{"compound": "α-cristobalite SiO2(101) with 4.9 single silanols per nm²", "system": "band of the bend of OH bonded to Si (mixed with the Si-O stretch of OH bonded to Si; motion of the slab's own bonds; the lower in wavenumber of 2 such; one mode per cell) at the reacting site before the step Hf-O-H* + SiMe3(NMe2) → Hf-O-SiMe3* + HNMe2 (earlier: HfCl4 binds at O-H and loses Cl as HCl, then H2O replaces the grafted group's Cl with OH, releasing HCl (three times)), 1.6 nm² cell", "method": "rev-vdW-DF2", "remark": "not checked against measurements", "infrared intensity per cell for polarization perpendicular to the surface [km/mol]": 6.4}